the reaction Ru(EtCp)(dmpd)(g) + CH3OH(g) → Ru(s) + Hdmpd(g) + EtCpH(g) + HCHO(g), EtCpH: 1-ethylcyclopentadiene, Hdmpd: 2,4-dimethyl-1,3-pentadiene, dmpd: 2,4-dimethylpentadienyl by ωB97M-V with measured sublimation enthalpies (remark: this method missed its lab check) → ΔH_r at 298 K 0.29 eV
the reaction W((CH3)3CN)2(N(CH3)2)2(g) + 12 O3(g) → W(s) + 12 CO(g) + 15 H2(g) + 2 N2(g) + 12 O2(g) by ωB97M(2) with measured sublimation enthalpies (remark: the same calculation in ωB97M-V missed its lab check) → ΔH_r at 298 K -32.77 eV
the reaction MoO2Cl2(g) + 5 Si2Cl6(g) + 2 H2(g) → MoSi2(s) + 8 SiCl4(g) + 2 H2O(g) by ωB97M(2) with measured sublimation enthalpies and rev-vdW-DF2's formation energy of the solid (remark: the same calculation in ωB97M-V missed its lab check) → ΔH_r at 298 K -4.24 eV
the reaction Ni(dmap)2(g) + 2 Al(CH3)3(g) + H2(g) → Ni(s) + 2 Al(dmap)(CH3)2(g) + 2 CH4(g), dmap: 1-dimethylamino-2-propoxide by ωB97M-V with measured sublimation enthalpies (remark: this method missed its lab check) → ΔH_r at 298 K -5.62 eV